r²SCAN predicts that neutral Xe$_\text{i}$ in BaPbOsO$_{6}$ [P312, trigonal] (27-atom cell, from the pure elements) has a formation energy of 1.62 eV.
GGA-PBEsol predicts that a neutral Al-on-P antisite (next to 3 Al and 1 Ga) in Ga2Al2NP3 [R3m] (32-atom cell, from the pure elements) has a formation energy of 3.51 eV.
MACE-MPA-0 (machine-learned potential) gives a neutral Te-on-In antisite in CuInTe2 [R3m] (28-atom cell, from the pure elements) a formation energy of 1.29 eV.
LDA predicts that neutral I$_\text{Te}$ in Cs$_{2}$TeCl$_{4}$I$_{2}$ [I4/mmm, tetragonal] (36-atom cell, from the pure elements) (remark: doubtful: it includes the strain energy of another functional's geometry) has a formation energy of 1.94 eV.
MACE-MPA-0 (machine-learned potential) gives neutral Cu$_\text{Te}$ in Cu$_{3}$ZnTe$_{4}$ [P-43m, cubic] (32-atom cell, from the pure elements) a formation energy of 1.71 eV.
GGA-PBEsol gives neutral V$_\text{Pd}$ (next to 2 In, 8 Pd and 2 W) in WPd$_{6}$In [P4/mmm, tetragonal] (32-atom cell, from the pure elements) a formation energy of 1.99 eV.
HSE predicts that neutral P$_\text{i}$ in ordered Ga$_{0.375}$Al$_{0.625}$P [Amm2, orthorhombic] (32-atom cell, from the pure elements) (remark: doubtful: it includes the strain energy of another functional's geometry) has a formation energy of 3.82 eV.
AM05 gives neutral Ca$_\text{i}$ in Ca$_{3}$Mg$_{4}$ [P6$_{3}$/m, hexagonal] (28-atom cell, Mg-rich) (remark: doubtful: it includes the strain energy of another functional's geometry) a formation energy of 1.01 eV.
HSE predicts that a neutral Fe-on-Zr antisite (14-fold site) in Zr6FeGa2 [P-62m] (27-atom cell, from the pure elements) (remark: doubtful: it includes the strain energy of another functional's geometry) has a formation energy of -1.00 eV.
GGA-PBEsol predicts that neutral In$_\text{Sc}$ (12-fold site) in Sc$_{3}$InO$_{2}$ [Pmmn, orthorhombic] (24-atom cell, from the pure elements) has a formation energy of 2.60 eV.
LDA gives neutral V$_\text{Mo}$ (next to 5 S and 1 Te) in a sheet of Mo$_{3}$S$_{5}$Te (27-atom cell, from the pure elements) (remark: doubtful: it includes the strain energy of another functional's geometry) a formation energy of 6.51 eV.
AM05 gives a neutral Ag-on-Au antisite (next to 3 Ag, 4 Au and 5 Zn) in Au5Ag4Zn4 [P-1] (26-atom cell, from the pure elements) (remark: doubtful: it includes the strain energy of another functional's geometry) a formation energy of 0.21 eV.
vdW-DF-C09 predicts that a neutral P-on-As antisite in AlB2PAs2 [Imm2] (30-atom cell, from the pure elements) (remark: doubtful: it includes the strain energy of another functional's geometry) has a formation energy of -0.52 eV.
GGA-PBEsol predicts that neutral V$_\text{Se}$ (site 2 of 2) in CsAg$_{3}$Se$_{2}$ [C2/m, monoclinic] (36-atom cell, from the pure elements) has a formation energy of 1.59 eV.
HSE06+D3(BJ) gives a neutral As vacancy (next to 3 W) in WMoAs2Br2 [P3m1] (24-atom cell, from the pure elements) (remark: doubtful: it includes the strain energy of another functional's geometry) a formation energy of 3.59 eV.
GGA-PBEsol predicts that neutral V$_\text{Si}$ (next to 8 Co and 2 Ni) in Co$_{3}$NiSi$_{2}$ [Pmn2$_{1}$, orthorhombic] (24-atom cell, from the pure elements) has a formation energy of 3.59 eV.